1. Mn2P (Pnma): DFT-r2SCAN G 99 GPa, elastic modulus (E) 252 GPa
2. silver tungsten sulfide (Ag2WS4) (I-42m): DFT-r2SCAN G 11 GPa, elastic modulus (E) 28 GPa
3. rubidium indium molybdenum oxide (RbInMo8O16) (P-1): DFT-r2SCAN G 41 GPa, elastic modulus (E) 105 GPa
4. Ta3TcS6 (P6322): DFT-r2SCAN G 91 GPa, elastic modulus (E) 220 GPa